1. amorphous form of InGaZnO4, In atom (neighbours O at 2.09, 2.17, 2.17, 2.23 and 2.53 Å; H at 1.86 Å; nearest metal Zn at 3.01 Å; 1.86 Å from the defect) at an O vacancy holding one H (charge +1; as H on metal; the missing O was bonded to 2 In and 1 Zn; nearest metals In at 2.1 Å, In at 2.1 Å, Zn at 2.3 Å, Ga at 2.9 Å and Zn at 3.1 Å): HSE06 ΔSCF on r2SCAN geometries (remark: not checked against measurements; a learned potential made the glass; the structure isn't a minimum in HSE06; without the cell's charged background, about 0.2 eV higher per unit of positive charge) In 3d chemical shift in binding energy, referenced to the average of all In sites in the defect-free film 0.21 eV